Computed values

[r²SCAN] Hf2C in P42/mnm: phonon-limited resistivity at 300 K = 26.2 μΩ cm
[r²SCAN] MgLaCuZn in F-43m, using the MgScCuZn cell parameters: phonon-limited resistivity at 300 K = 22.9 μΩ cm
[r²SCAN] Ti2Ge in P-62m: phonon-limited resistivity at 300 K = 36.4 μΩ cm
[GGA-PBEsol] Ca4CuZn in P4/mmm: phonon-limited resistivity at 300 K = 19.7 μΩ cm
[r²SCAN] Ba4SiP in P4/mmm (remark: doubtful): phonon-limited resistivity at 300 K = 98.5 μΩ cm
[GGA-PBEsol] TiAuZn2 in P4/mmm: phonon-limited resistivity at 300 K = 25.3 μΩ cm
[r²SCAN] CaNiCu2 in R3m: phonon-limited resistivity at 300 K = 6.4 μΩ cm
[r²SCAN] Zr2NbCN in C2: phonon-limited resistivity at 300 K = 45.6 μΩ cm
[GGA-PBEsol] Ti2WCu in P4/mmm, using the Ti2WAl cell parameters: phonon-limited resistivity at 300 K = 32.8 μΩ cm
[GGA-PBEsol] MoRh2Zn in P4/mmm: phonon-limited resistivity at 300 K = 10.8 μΩ cm
[GGA-PBEsol] ScSbS in P4/nmm: phonon-limited resistivity at 300 K = 12.9 μΩ cm
[GGA-PBEsol] Pt3Si in C2/m (remark: doubtful): phonon-limited resistivity at 300 K = 28.6 μΩ cm
[GGA-PBEsol] IrNi in Pmmn: phonon-limited resistivity at 300 K = 11.3 μΩ cm
[r²SCAN] HfRuGa5 in P4/mmm: phonon-limited resistivity at 300 K = 24.1 μΩ cm
[r²SCAN] Mg2LaCu2 in I4/mmm, using the Mg2LaPt2 cell parameters: phonon-limited resistivity at 300 K = 16.3 μΩ cm
[r²SCAN] CaPd2Ag4 in I4/mmm: phonon-limited resistivity at 300 K = 7.2 μΩ cm